Simulation summary

hexagonal Cu3Sn2Bi in P63/mmc, Sb on the Sn site, 1 in 12 by r²SCAN+SOC → density of states within about 0.4 eV of the Fermi level 0.390 states/eV per atom
hexagonal V2Ir3Pt3 in P-6m2, Mo on the vanadium site (site 2 of 2), 1 in 6 by vdW-DF-C09 → density of states within about 0.4 eV of the Fermi level 0.906 states/eV per atom
tetragonal Rh2PtIn in I4/mmm by WC → density of states within about 0.4 eV of the Fermi level 1.104 states/eV per atom
tetragonal Co2HfSi2 in I4/mmm, Li on the Hf site, 1 in 5 by HSE06 → density of states within about 0.4 eV of the Fermi level 0.267 states/eV per atom
Sc2VAlO6 in R3 by PBEsol → density of states within about 0.4 eV of the Fermi level 0.376 states/eV per atom, spin polarisation near the Fermi level 99.99 %, largest spin moment on one atom 1.492 μB
orthorhombic Hf3Co2Si2Ge in Cmc21 by SOGGA → density of states within about 0.4 eV of the Fermi level 0.736 states/eV per atom, energy of mixing from Hf3Co2Si3 and Hf3Co2Ge3 in the Cmcm structure 15.32 meV/atom
tetragonal Sc2CuAl in P4/mmm, neutral Cu vacancy defect, 32-atom cell by PBEsol → density of states within about 0.4 eV of the Fermi level 0.772 states/eV per atom
trigonal Ti6CN in P-31c, neutral Ti vacancy defect, 48-atom cell by PBEsol → density of states within about 0.4 eV of the Fermi level 0.969 states/eV per atom
tetragonal Pd3Au12In in P4/mmm, neutral Pd vacancy defect (site 1 of 2), 32-atom cell by MS1 → density of states within about 0.4 eV of the Fermi level 0.326 states/eV per atom
monoclinic Nb2TaMo6 in C2/m by HSE06 → density of states within about 0.4 eV of the Fermi level 0.429 states/eV per atom
orthorhombic Hf4Ir3Cu in Pmm2, Zn on the Cu site, 1 in 4 by r2SCAN → density of states within about 0.4 eV of the Fermi level 0.574 states/eV per atom
hexagonal Sr3Ca2Sb3 in P63/mcm, Sc on the Ca site, 1 in 8 by HSE06 → density of states within about 0.4 eV of the Fermi level 0.316 states/eV per atom
Sc5PtAu4 in P4/mmm, Ti substituting for Sc (site 2 of 3), 1 in 20 by r2SCAN → density of states within about 0.4 eV of the Fermi level 0.738 states/eV per atom
trigonal TiTa2Ru6Al3 in P-3m1, neutral Ta vacancy defect, 36-atom cell by LDA → density of states within about 0.4 eV of the Fermi level 0.665 states/eV per atom
alpha-WP2 by r2SCAN → density of states within about 0.4 eV of the Fermi level 0.295 states/eV per atom
YbNi2 in Fd-3m by HSE06 → density of states within about 0.4 eV of the Fermi level 0.471 states/eV per atom
Ba2Au4Sn3Sb in C222, In substituting for Au (site 1 of 3), 1 in 12 by GAM → density of states within about 0.4 eV of the Fermi level 0.413 states/eV per atom
orthorhombic Sr2Zn4Ga3Ge in C222, Al on the Ga site (4-fold site), 1 in 9 by PBEsol → density of states within about 0.4 eV of the Fermi level 0.350 states/eV per atom
LiNiH3 in R-3m by mBEEF → density of states within about 0.4 eV of the Fermi level 0.141 states/eV per atom
tetragonal Mn2Pd5Cu in I4/mmm by PBEsol → density of states within about 0.4 eV of the Fermi level 0.761 states/eV per atom, spin polarisation near the Fermi level 20.51 %, largest spin moment on one atom 3.884 μB
hcp Ag in P63/mmc, Zr on a lattice site, 1 in 36 by HSE06 → density of states within about 0.4 eV of the Fermi level 0.285 states/eV per atom
tetragonal SmTl9Te6 in I4/m by r2SCAN → density of states within about 0.4 eV of the Fermi level 0.402 states/eV per atom, spin polarisation near the Fermi level 41.95 %, largest spin moment on one atom 5.198 μB
cubic Ti3Cr5 in Im-3m by PBEsol → density of states within about 0.4 eV of the Fermi level 1.408 states/eV per atom, spin polarisation near the Fermi level -15.29 %, largest spin moment on one atom 0.600 μB
tetragonal La3Y12Sc in P4/mmm, Gd on the La site (site 2 of 2), 1 in 6 by PBEsol → density of states within about 0.4 eV of the Fermi level 1.575 states/eV per atom, spin polarisation near the Fermi level -1.67 %, net spin moment of the cell 7.142 μB, largest spin moment on one atom 7.290 μB